First-principles data

Crystal & Symmetry & Case & Functional & Remark & Result \\
\hline
Fe1 Pd1 Pt1 Ta1 & I$\bar{4}$m2 & +1% biaxial strain parallel to (001) & DFT (PBEsol) & - & lowest optical phonon at the zone centre (negative if imaginary) 120.6 cm⁻¹ \\
Nb4GaSi & I422 & - & r2SCAN meta-GGA & - & lowest optical phonon at the zone centre (negative if imaginary) 129.3 cm⁻¹ \\
Ca1 Hg1 O2 & P6$_3$/mmc & - & DFT (PBEsol) & - & lowest optical phonon at the zone centre (negative if imaginary) 18.14 cm⁻¹; mean electronic relative permittivity 4.279; mean lattice thermal conductivity at 300 K 15.31 W/(m K); lattice thermal conductivity across the c axis at 300 K 13.30 W/(m K); lattice thermal conductivity along the c axis at 300 K 19.34 W/(m K); mean lattice thermal conductivity at 300 K with a single isotope of each element 15.57 W/(m K) \\
HfW2C2 & R-3m & - & DFT (PBEsol) & - & lowest optical phonon at the zone centre (negative if imaginary) 91.33 cm⁻¹; resistivity from phonons at 300 K (in the basal plane) 16.96 μΩ cm; resistivity from phonons at 300 K (along c) 16.26 μΩ cm; electron-phonon coupling constant λ 0.615; electrons' mean free path at 300 K 5.241 nm \\
Hg1 Mg1 O2 & R$\bar{3}$m & - & PBEsol+D3(BJ) & - & lowest optical phonon at the zone centre (negative if imaginary) 120.5 cm⁻¹ \\
MnTeF & P3m1 & - & r²SCAN+rVV10 & not the ground state & lowest optical phonon at the zone centre (negative if imaginary) 101.7 cm⁻¹ \\
I6 Li2 Ti1 & R$\bar{3}$ & at the lattice parameters of Li$_2$HfI$_6$ & DFT-LDA & - & lowest optical phonon at the zone centre (negative if imaginary) 46.24 cm⁻¹ \\
Si1 Ta2 & I4/mcm & uniaxially strained by +1.2% along [100] & HSE06 hybrid DFT & - & lowest optical phonon at the zone centre (negative if imaginary) 110.6 cm⁻¹ \\